Computed values

PET-OMAD-S+D3(BJ) (machine-learned potential) run on Cd2STe (100) (Pmn21), 10.9 Å film finished: surface energy per unit area = 0.52 J/m2
DFT-PBEsol run on Zn4SSe2Te (11-20) (R3m), 8.0 Å film finished: surface energy per unit area = 0.33 J/m2
BEEF-vdW run on Sc2PBi (11-20) (R-3m), 9.5 Å film (remark: doubtful: it includes the strain energy of another functional's geometry) finished: surface energy per unit area = 1.11 J/m2
DFT-r2SCAN run on intermetallic ScMo5 (010) (Cmmm), 9.6 Å film finished: surface energy per unit area = 4.18 J/m2
HISS run on rock-salt ThN (001) (Fm-3m), 10.2 Å film (remark: doubtful: it includes the strain energy of another functional's geometry) finished: surface energy per unit area = 1.25 J/m2
optB88-vdW run on intermetallic FeIr2Rh (100) (I-4m2), 7.5 Å film (remark: doubtful: it includes the strain energy of another functional's geometry) finished: surface energy per unit area = 2.96 J/m2
DFT-PBEsol run on Ni2YbB2C (100) (I4/mmm), 5.2 Å film finished: surface energy per unit area = 2.37 J/m2
AM05 run on indium aluminum phosphide InAl4P5 (I-4), (100) facet, 13.1 Å film (remark: doubtful: it includes the strain energy of another functional's geometry) finished: surface energy per unit area = 1.49 J/m2
optPBE-vdW run on intermetallic CaScNi2Al4 (010) (Amm2), 10.0 Å film (remark: doubtful: it includes the strain energy of another functional's geometry) finished: surface energy per unit area = 1.51 J/m2
DFT-r2SCAN run on alpha-HGaO2 (010) (Pnma), 4.5 Å film finished: surface energy per unit area = 1.30 J/m2
DFT-PBEsol run on Sc4SiTe3 (100) (I4/mmm), 11.4 Å film finished: surface energy per unit area = 0.49 J/m2
PET-OMAD-S (machine-learned potential) run on InSbSe3 (100) (Pnma), 10.1 Å film finished: surface energy per unit area = 0.30 J/m2